trigonal Cd6SSe5 in P31m
functional: SevenNet-0+D3(BJ) (machine-learned potential)
volume: 28 Å³ per atom

chalcopyrite Ga0.5Al0.5As in I-42d, (1 1 0) surface, 14.0 Å film
functional: LDA
electron affinity: 4.4 eV

CaTlI3 (calcium thallium iodide), Pb replacing Tl in a sheet, 1 in 6
functional: PBEsol
ionization potential: 3.9 eV

monoclinic Y5TeSe5 in C2/m
functional: TM
theoretical band gap: 0.0 eV

monoclinic InGa2As2Sb in Cm, (0 1 0) surface, 8.4 Å film
functional: PBEsol
theoretical smallest direct gap: 0.970 eV

tetragonal Ir-Zn-Al compound Ir2ZnAl in P4/mmm
functional: MACE-MPA-0 (machine-learned potential)
shear modulus (Hill average): 111.9 GPa
Young's modulus (Hill average): 289.2 GPa
elastic constant C11: 395.9 GPa
elastic constant C12: 136.1 GPa
elastic constant C13: 170.3 GPa
elastic constant C33: 348.1 GPa

L12 PtNi3, Rh replacing Pt, 1 in 8
functional: TASK
density of states within about 0.4 eV of the Fermi level: 1.171 states/eV per atom
spin polarisation near the Fermi level: -75.69 %
largest spin moment on one atom: 0.917 μB

monoclinic In3Ga2Al3P8 (indium gallium aluminum phosphide) in Pm, neutral P interstitial, 32-atom cell
functional: r2SCAN
largest shift of a host atom: 0.944 Å

rhombohedral TaBSe in R-3m, ultrathin sheet, 1 layer
functional: r2SCAN+D3(BJ)
remark: doubtful
work function: 4.8 eV

monoclinic Ti-Cu-Ag compound Ti16Cu2Ag9 in C2/m, far pair
functional: HSE06
remark: doubtful: it includes the strain energy of another functional's geometry
interaction energy of the pair (negative for attraction): 0.164 eV

cubic boron monoarsenide in F-43m
functional: PBEsol
median energy of the optical transitions: 5.551 eV

orthorhombic Hf-Zn-In compound Hf2Zn3In in Fmmm, neutral Hf-on-In antisite defect, 36-atom cell, from the pure elements
functional: PBEsol
formation energy: 1.3 eV

antiperovskite Sr3SnO in Pm-3m, Se replacing Sn, 1 in 8
functional: PBEsol
remark: doubtful: the moment doesn't fit the electron count, so bands are partly filled on this k-mesh
net spin moment of the cell: 0.559 μB
largest spin moment on one atom: 0.016 μB

rhombohedral BSiPN4 in R3, neutral interstitial F, 49-atom cell, from the pure elements
functional: r2SCAN
formation energy: -1.4 eV

Cs3Rb2I5, (100) film, about 8 Å thick ({211} on the underlying cubic axes), with K for the outermost Cs
functional: PBEsol
ionization potential: 5.1 eV

tetragonal TiAl3 (titanium trialuminide) in I4/mmm
functional: mBEEF
density of states within about 0.4 eV of the Fermi level: 0.367 states/eV per atom